formula & symmetry & case & theory & distance from the Ir atom to its nearest neighbour, N (charge -1) [Å] & displacement of the Ir atom from the lattice site (charge -1) [Å] & distance from the Ir atom to its nearest neighbour, N (charge -2) [Å] & displacement of the Ir atom from the lattice site (charge -2) [Å] & distance from the Ir atom to its nearest neighbour, N (charge -3) [Å] & displacement of the Ir atom from the lattice site (charge -3) [Å] \\
\hline
Si$_2$CN$_4$ & Aea2 & Ir replacing C & DD-RSH-CAM & 1.65 & 0.55 & 1.74 & 1.18 & 1.79 & 1.11 \\